Computed values

Calculations on the MgIrCoAl (110) surface (F4̄3m) (12.6-Å-thick slab) with HSE06 yield a calculated Eg of 0.00 eV.
With PBEsol, we obtain for ScTiPt (P-62m) a calculated Eg of 0.00 eV.
With HSE06, we obtain for Np₂Pd₂In (P4/mbm) (remark: not the ground state) a calculated Eg of 0.00 eV.
With M06-SX, we obtain for InGa2TeSSe (Cm) a calculated Eg of 1.57 eV.
With r2SCAN, we obtain for the (11-20) surface of NiAs-type CoSb (P63/mmc) (7.6 Å film) a calculated Eg of 0.00 eV.
As measured, bulk NiS2 (vaesite, Pa-3) has a band gap of 0.27 eV (300 K, approximate value). Calculations on the nickel disulfide (100) surface (Pnnm) (18.1-Å-thick slab) with PBEsol+DMFT yield a calculated Eg of 0.00 eV.
As measured, bulk HfO2 (phase not stated) has a band gap of 5.8 eV. With HISS+SOC, we obtain for the (010) surface of cotunnite HfO2 (Pnma) (9.9 Å film) a calculated Eg of 6.22 eV.
Calculations on the Ti₃Ru₄Zn (112̄0) surface (R3̄m) (8.6-Å-thick slab) with PBEsol yield a calculated Eg of 0.00 eV.
Experimentally, bulk HfB (phase not stated) has a band gap of 0 eV (a metal, no gap). Calculations on the hafnium monoboride (100) surface (Cmcm) (10.5-Å-thick slab) with BEEF-vdW yield a calculated Eg of 0.00 eV.
With r2SCAN+rVV10, we obtain for the Nb₆NiCu (100) surface (I4/mmm) (4.6-Å-thick slab) a calculated Eg of 0.00 eV.
With HSE06+D3(BJ), we obtain for silicon disulfide (P2₁/c) a calculated Eg of 4.12 eV.
Calculations on the BeTl₂SiTe₄ (100) surface (I4̄2m) (4.2-Å-thick slab) with LDA yield a calculated Eg of 0.51 eV.
Calculations on the (100) surface of Cu5Ge (C2/m) (15.3 Å film) with HSE06 yield a calculated Eg of 0.00 eV.
With HSE12, we obtain for Nb₆Mo₅Pt (Immm) a calculated Eg of 0.00 eV.
Calculations on the (001) surface of PdAu2Al6 (Immm) (19.0 Å film) with r2SCAN yield a calculated Eg of 0.00 eV.
With HSE06, we obtain for the (010) surface of LaLu2AlO6 (Pmn21) (11.1 Å film) a calculated Eg of 4.15 eV.
With r2SCAN, we obtain for the (010) surface of BaLa5Sb6 (C2/m) (13.9 Å film) a calculated Eg of 0.00 eV.
With TM, we obtain for a slab cut parallel to the (100) plane of Pd₄AgSn (roughly 8 angstroms thick, using the ordered phase's crystallographic axes, outermost palladium atoms replaced by gold) a calculated Eg of 0.00 eV.
With HSE06, we obtain for Ag₄Cu₃ (C2/m) a calculated Eg of 0.00 eV.
With v2-sregTM, we obtain for the (11-20) surface of TiV3C2P2 (P3m1) (6.1 Å film) a calculated Eg of 0.00 eV.
Calculations on a slab cut parallel to the (001) plane of ZrTa₈Nb₂ (roughly 7 angstroms thick, using the ordered phase's crystallographic axes, outermost tantalum atoms replaced by hafnium) with HSE06 yield a calculated Eg of 0.00 eV.
Calculations on the RhGeTe (100) surface (Pbca) (9.5-Å-thick slab) with r2SCAN+D3(BJ) yield a calculated Eg of 0.19 eV.
With PBEsol, we obtain for CaLa3Pt2 (Pmc21) a calculated Eg of 0.00 eV.
With HSE06, we obtain for Fe₁₃Ir₃ (P4/mmm) a calculated Eg of 0.00 eV.